Simulation summary

compound  symmetry  case  theory  remark  result
PdRb2SSe  No. 36  H_i^×, 30-atom supercell  HSE06  doubtful: a hybrid seldom loses a moment, so this one has probably kept a false state from its start  calculated maximum bandgap in the neighbourhood of the Fermi energy 1.624 eV; calculated energy separation between the highest filled and lowest empty states 0.000 eV; net spin magnetisation per cell 0.000 μ_B; maximum atom-resolved spin moment 0.000 μ_B
RbScO2 (rubidium scandium oxide)  No. 122  -  r2SCAN  -  E_form -2.92 eV/atom
Pt2Cu  -  (0001) film, about 13 Å thick, with Ni for the outermost Pt  HSE12s  -  calculated band gap 0.00 eV
Cs2Mn3Se4 (cesium manganese selenide)  No. 72  V_Mn^× (site 1 of 2), 36 atoms per supercell, pure elements as reference  SevenNet-0 (machine-learned potential)  not the ground state  energy of formation 0.35 eV
AlAg2BSe4  No. 82  (100) facet, d_slab = 8.6 Å  HSE03  -  calculated band gap 1.59 eV
InSbTe3  No. 10  -  r²SCAN+D3(BJ)  -  E_form -0.26 eV/atom
Al3Ga3P4As2  No. 6  -  PBEsol  -  calculated maximum bandgap in the neighbourhood of the Fermi energy 1.309 eV; calculated energy separation between the highest filled and lowest empty states 1.309 eV
TiWSi (titanium tungsten silicide)  No. 62  V_Si^×, 24-atom supercell  r²SCAN-L  -  electronic density of states near the Fermi level (within about 0.4 eV) 0.537 states/eV per atom
Ca5Pd2  C2/c  (001) surface, 11.3 Å film  LDA  -  workfunction 3.14 eV
La2CoSi  R3m  -  r2SCAN  -  electronic density of states near the Fermi level (within about 0.2 eV) 0.950 states/eV per atom; average v_F 2.363 10⁵ m/s
Rb2NiH4 (rubidium nickel hydride)  -  film with its surfaces parallel to the (100) planes, thickness ≈ 9 Å, indices referred to the ordered cell, Cl substituted for the outermost H  LDA+U  -  ionization potential (IP) 5.43 eV
Cs2CdNiF6 (cesium cadmium nickel fluoride)  No. 225  Zn_Cd, 1-in-4 replacement  GW (G₀W₀@r²SCAN)  not the ground state  calculated maximum bandgap in the neighbourhood of the Fermi energy 5.793 eV; calculated energy separation between the highest filled and lowest empty states 5.793 eV
La-Y-Bi compound LaY5Bi6  No. 12  Te_Bi (site 2 of 2), 1-in-18 replacement  r2SCAN  doubtful  electronic density of states near the Fermi level (within about 0.4 eV) 0.165 states/eV per atom
ScVF6 (scandium vanadium fluoride)  No. 225  -  r²SCAN+rVV10  doubtful: the run may have ended in a false, metastable or unconverged electronic or spin state  spin polarisation in the vicinity of the Fermi level 100 %
Sn4OF6  No. 19  (001) facet, d_slab = 8.0 Å  HSE06  -  average nearest-neighbor distance 2.068 Å; height difference between the highest and lowest nuclei in the film 8.209 Å; shortest interatomic distance 1.997 Å
D019 Ir3Mo  -  Nb_Mo, x_Nb = 25%  MS0  -  electronic density of states near the Fermi level (within about 0.4 eV) 0.509 states/eV per atom
MgAl2O4 (magnesium aluminum oxide)  No. 141  Se_Al, 1-in-8 replacement  TASK  -  net spin magnetisation per cell 0.995 μ_B; maximum atom-resolved spin moment 0.468 μ_B
AgAlS2 (silver aluminum sulfide)  No. 156  Pt_Al, 1-in-9 replacement  r2SCAN  -  a-axis length 3.522 Å; lattice constant c 6.860 Å; average distance from the dopant site to its 6 nearest neighbors 2.441 Å; ΔV_atom/V_atom 0.414 %
Mg-Sc-Co compound MgSc2Co  No. 123  Zr_Sc, 1-in-16 replacement  HSE06  -  net spin magnetisation per cell 9.169 μ_B; maximum atom-resolved spin moment 1.733 μ_B
Nb-Ru-Al compound Nb2RuAl3  No. 194  (10-10) facet, d_slab = 8.9 Å  r2SCAN  -  surface formation energy 1.86 J/m^2
U-Pd-Ga compound UPdGa  No. 157  V_Ga^×, 27-atom supercell  PBEsol  -  average outward movement of the atoms coordinating the defect site -0.032 Å; max. displacement of host atoms 0.140 Å
B2PSb  No. 160  (11-20) facet, d_slab = 10.4 Å  r2SCAN  -  surface formation energy 1.16 J/m^2
Ag2Al  P21/m  (010) surface, 10.4 Å film  LDA  doubtful  electronic density of states near the Fermi level (within about 0.2 eV) 0.268 states/eV per atom
InGa2As3 (indium gallium arsenide)  No. 25  Be_Ga (site 2 of 3), 1-in-8 replacement  r2SCAN  -  a-axis length 4.065 Å; unit-cell edge length b 12.17 Å; lattice constant c 5.817 Å; average distance from the dopant site to its 4 nearest neighbors 2.304 Å; ΔV_atom/V_atom -2.251 %
CdHg2ZnTe4 (cadmium mercury zinc telluride)  No. 111  -  r2SCAN  -  a-axis length 6.457 Å; lattice constant c 6.438 Å
Li2CuRhO4 (lithium copper rhodium oxide)  No. 10  V_Li^× (6-fold site), 32 atoms per supercell, pure elements as reference  r²SCAN+D3(BJ)  -  energy of formation 3.78 eV
Sc-Fe-Al compound ScFeAl5  No. 123  V_Al^× (11-fold site), 28-atom supercell  PBEsol+DMFT  -  max. long-lived d moment (PM state) 0.410 μ_B; largest instantaneous d-shell magnetic moment 1.719 μ_B
La3Ti2N6  -  (101) film, about 8 Å thick (on the ordered crystal's own axes), with Cr for the outermost Ti  PBEsol  -  average nearest-neighbor distance 2.043 Å; thickness between the outermost atoms 6.997 Å; substituent–host NN distance in the slab 1.688 Å
RbHg2InTe4 (rubidium mercury indium telluride)  No. 23  Rb_i^×, 32 atoms per supercell, pure elements as reference  MACE-MPA-0 (machine-learned potential)  doubtful  energy of formation -1.49 eV
Ti-Cu-Al compound TiCuAl6  No. 65  C_i^×, 32-atom supercell  r2SCAN  -  electronic density of states near the Fermi level (within about 0.4 eV) 0.378 states/eV per atom
SrRhPdP2 (strontium rhodium palladium phosphide)  No. 119  -  PBEsol  -  E_form -0.89 eV/atom
Cd5OS4  No. 119  P_S (site 2 of 2), 1-in-12 replacement  HSE06  -  a-axis length 4.067 Å; lattice constant c 28.22 Å; average distance from the dopant site to its 4 nearest neighbors 2.555 Å; ΔV_atom/V_atom 0.336 %